Calculated properties

Within DD-PBE0 on HSE06 geometries, a Co_i-Ge_Si pair in diamond cubic elemental silicon (Fd-3m, No. 227) (charge +1, spin 1, about C2v symmetry, nucleus: Co with 9 Si at 2.42 to 2.75 Å and 1 Ge at 2.77 Å, part of the defect and with the most spin) is found to have a net spin on the atom (in its Voronoi cell) of 1.603 electrons.

Interstitial C next to interstitial O in 4H-SiC (P63mc) (4H polytype, charge -1, spin 1/2, about Cs symmetry, nucleus: C with 1 C at 1.41 Å, 1 O at 1.42 Å and 2 Si at 1.83 to 1.84 Å, part of the defect, 1.41 Å from the atom with the most spin) was studied in r2SCAN on HSE06 geometries, where its net spin on the atom (in its Voronoi cell) equals 0.070 electrons.

A V_N center in sinoite (disilicon dinitride oxide) (charge 0, spin 1/2, about C1 symmetry, nucleus: Si with 1 O at 1.62 Å and 2 N at 1.72 to 1.74 Å, with the most spin) was studied in PBEsol on HSE06 geometries (remark: a lower, rearranged state exists; the state is in doubt), where its net spin on the atom (in its Voronoi cell) equals 0.368 electrons.

Interstitial Mo in monoclinic HfO2 (P21/c) (charge -1, spin 1/2, about C1 symmetry, nucleus: Hf with 7 O at 2.04 to 2.25 Å, 5.28 Å from the atom with the most spin) was studied in PBEsol on HSE06 geometries, where its net spin on the atom (in its Voronoi cell) equals 0.009 electrons.

Within HSE06, a C_N-B_Si pair in beta-trisilicon tetranitride (charge -1, spin 1/2, on the N site with 3 Si at a mean 1.73 Å, about Cs symmetry, nucleus: Si with 4 N at 1.71 to 1.75 Å, 4.1 Å from the atom with the most spin, mean of 2 alike) is found to have a net spin on the atom (in its Voronoi cell) of 0.002 electrons and a net p spin on the atom (in its PAW sphere) of 0.001 electrons.

A C_O-C_O pair in low quartz (silicon(IV) oxide) (charge -1, spin 1/2, about C1 symmetry, nucleus: C with 1 C at 1.48 Å and 2 Si at 1.80 to 1.82 Å, part of the defect, 1.48 Å from the atom with the most spin) was studied in r2SCAN on HSE06 geometries, where its net spin on the atom (in its Voronoi cell) equals 0.365 electrons.